{"compound": "monoclinic K4AuCuAsP", "space_group": "#8", "method": "DFT-r2SCAN", "volume [Å³ per atom]": 27.6}
{"compound": "monoclinic Sr2UCu2S5", "space_group": "#12", "system": "uniaxial [001] strain of +3%", "method": "MACE-MPA-0 (machine-learned potential)", "volume [Å³ per atom]": 22.3}
{"compound": "Fe2MnPdNi4", "space_group": "P4/mmm", "method": "DFT (LDA)", "density of states within about 0.2 eV of the Fermi level [states/eV per atom]": 1.323, "spin polarisation near the Fermi level [%]": 2.89, "shear modulus (Hill average) [GPa]": 103.0, "Young's modulus (Hill average) [GPa]": 265.3, "elastic constant C11 [GPa]": 279.6, "elastic constant C12 [GPa]": 174.6}
{"compound": "monoclinic Ga5AlSb4As2", "space_group": "#8", "method": "DFT-r2SCAN", "volume [Å³ per atom]": 26.8}